Bi<sub>2</sub>PdO<sub>4</sub> (space group P4/ncc) / DFT-PBEsol / modulus of rigidity (G): 17 GPa / modulus of elasticity in tension: 47 GPa
WGe2 (space group P6222) / DFT-r2SCAN / modulus of rigidity (G): 109 GPa / modulus of elasticity in tension: 275 GPa
RbNaMo<sub>2</sub>O<sub>4</sub> (space group P6<sub>3</sub>/mmc) / r2SCAN+U / modulus of rigidity (G): 59 GPa / modulus of elasticity in tension: 150 GPa
Pb2Se5 (space group P21212) / r2SCAN+rVV10 / modulus of rigidity (G): 14 GPa / modulus of elasticity in tension: 34 GPa
half-Heusler MgCuSb (space group F-43m) / r2SCAN+rVV10 / modulus of rigidity (G): 45 GPa / modulus of elasticity in tension: 113 GPa
NaCoPtO4 (space group Imma) / DFT-r2SCAN / modulus of rigidity (G): 53 GPa / modulus of elasticity in tension: 144 GPa
Li<sub>5</sub>Be<sub>2</sub>Si<sub>2</sub> (space group P-3m1) / DFT-r2SCAN / modulus of rigidity (G): 57 GPa / modulus of elasticity in tension: 127 GPa
Sc3N2Se (space group P63/mmc) / DFT-r2SCAN / modulus of rigidity (G): 115 GPa / modulus of elasticity in tension: 277 GPa
MgIn<sub>6</sub>As<sub>4</sub>Se<sub>4</sub> (space group F-43m) / r2SCAN+rVV10 / modulus of rigidity (G): 21 GPa / modulus of elasticity in tension: 55 GPa
Ca<sub>2</sub>Y<sub>2</sub>TeSe<sub>3</sub> (space group I4/mmm) / DFT-r2SCAN / modulus of rigidity (G): 39 GPa / modulus of elasticity in tension: 97 GPa
HoRhO<sub>3</sub> (space group P2<sub>1</sub>/m) / r2SCAN+U / modulus of rigidity (G): 43 GPa / modulus of elasticity in tension: 119 GPa
spinel MgIn<sub>2</sub>O<sub>4</sub> (space group Fd-3m) / DFT-r2SCAN / modulus of rigidity (G): 65 GPa / modulus of elasticity in tension: 170 GPa